Hf3TiO8 (R-3m), at 16 GPa / hybrid DFT (HSE06) / lattice constant a 3.465 Å / cell length c 33.57 Å / volumetric mass density 10.15 g/cm3 / mean nearest-neighbor separation 2.084 Å / minimum distance from O to its nearest neighbors 1.989 Å / maximum first-shell O–neighbour separation r_max 2.437 Å
InGaB2Sb4 (P1) / DFT (r2SCAN) / density of electronic states g(E) within roughly 0.4 eV on either side of the Fermi level 0.069 states/eV per atom